Computed values

Crystal & Symmetry & Case & Method & Mean electron mass [m_e] & lab value \\
\hline
β-quartz silica & - & -3.6% uniaxial strain parallel to [1$\bar{1}$00] & GLLB-SC & 0.56 & SiO2 (amorphous): electron mass = 0.5 m_e (film, tunnelling effective mass, thermally grown thin oxide, Fowler-Nordheim tunnelling) \\
ZrO2 & Pbcn & +2.25% shear strain between [100] and [001] & GGA-PBEsol & 1.02 & - \\